Simulation summary

tetragonal Cs$_{2}$HgO$_{2}$ (I4/mmm) by HSE06 → calculated direct band gap 3.64 eV, calculated band gap with SOC 3.49 eV
AlSnTaO6 (Pbcn) by r2SCAN+rVV10 → magnetization M 0.00 μB/atom
cubic BaV$_{2}$F$_{12}$ (Fd$\bar{3}$) by HSE06 → calculated energy gap 5.31 eV
triclinic BiMo$_{2}$O$_{7}$ (P$\bar{1}$) by r2SCAN+rVV10 → volume 13.0 A^3/atom
LiMo4Co5Ge5 (I-4) by r2SCAN+rVV10 → calculated density 8.12 g cm⁻³, energy relative to the most stable decomposition products -24 meV per atom, energy of cohesion 4.90 eV per atom
monoclinic Co$_{2}$RuSb$_{4}$ (Pc) by r2SCAN+rVV10 → calculated density 8.79 g cm⁻³, energy relative to the most stable decomposition products 107 meV per atom, energy of cohesion 4.06 eV per atom, density of states at the Fermi level 0.47 per eV per atom
orthorhombic BaPt$_{2}$O$_{5}$ (Fmmm) by r2SCAN → formation enthalpy -1.23 eV per atom
CsRb2In6 (I4/mmm) by r2SCAN → G 11 GPa, E-modulus 26 GPa
2H-barium manganese trioxide (P6$_{3}$/mmc), double counting: following, bands: pbesol, kelvin: 600 by PBEsol+DMFT at 600 K with no U on the anions, paramagnetic → band gap of the paramagnetic state from DMFT 0.9 eV, largest PM-state long-lived site magnetic moment along one axis calculated with DMFT 2.74 Bohr magnetons, largest instantaneous local magnetic moment along one axis from DMFT 3.01 Bohr magnetons
half-Heusler MnNiAs, double counting: fixed, kelvin: 600 by PBEsol+DMFT at 600 K with a fixed double counting → magnetic-ion share of the DMFT DOS at the gap edge where that share is smaller (0 if gapless or if a wide band sets the gap) 0.00 %
Rb2CuPd2S4 (Fmmm) by r2SCAN+rVV10 → volume 23.9 A^3/atom
monoclinic BaMoAgP$_{3}$ (Pm) by r2SCAN → magnetization M 0.00 μB/atom
TiO (Pm-3m) by r2SCAN+U → formation enthalpy -2.48 eV per atom; vs observed: TiO (phase not stated): formation enthalpy = -542.7 kJ/mol (298.15 K)
monoclinic Bi$_{3}$RhZrIr$_{3}$O$_{14}$ (C2) by r2SCAN → formation enthalpy -1.41 eV per atom
rhombohedral BiScO$_{2}$ (R$\bar{3}$) by r2SCAN+rVV10 → volume 17.6 A^3/atom
cubic Cr$_{5}$Co$_{7}$Ga$_{4}$ (P$\bar{4}$3m) by r2SCAN → G 88 GPa, E-modulus 229 GPa